DFT results

According to RPBE//rev-vdW-DF2, the decomposition of N2O* to NO* + N* on the (0001) surface of ruthenium precovered with ethylbenzene at 1.3 molecules per square nanometer (1.59 nm² cell, PhEt: ethylbenzene) (remark: not checked against measurements) has a reaction energy E_rxn, non-interacting separate adsorbates of -1.91 eV. At the optB88-vdW//rev-vdW-DF2 level, the reaction Mo(Cp)* → Mo(cyclo[CCHCHCHCH])* + H* on Mo(110) (remark: this method puts whole depositions too far uphill) shows a reaction energy E_rxn, non-interacting separate adsorbates of -0.28 eV. At the HSE06-D3(BJ)//r²SCAN+rVV10 level, the reaction [C4H12NSi]* + Mo(cht)(CO)3 → [C4H12NSi]Mo(cht)(CO)2* + CO (Mo(cht)(CO)3 = tricarbonyl(cycloheptatriene)molybdenum) at a full inhibitor layer of bis(dimethylamino)dimethylsilane (bound by SiMe2(NMe2)2 + H* → SiC4H12N* + C2H7N; 2.1 per nm²) on amorphous SiO2 surface with an OH density of 4.1 nm⁻² (1.45 nm² supercell) (remark: not checked against measurements; one patch of a glass that a learned potential made; the reference layer relaxed to a lower form; the slab has a lower form) shows a reaction energy from the separated reactants to the adsorbed products of 0.59 eV and a reaction energy including product desorption, relative to the separated reactants of 0.71 eV.